{"compound": "Fe₂LiP₃O₁₀", "space_group": "P2₁/m", "method": "r²SCAN+U", "average volume of lithium atoms by Bader partitioning [Å³]": 3.5, "average volume of iron atoms by Bader partitioning [Å³]": 9.9, "average volume of phosphorus atoms by Bader partitioning [Å³]": 2.8, "average volume of oxygen atoms by Bader partitioning [Å³]": 14.6}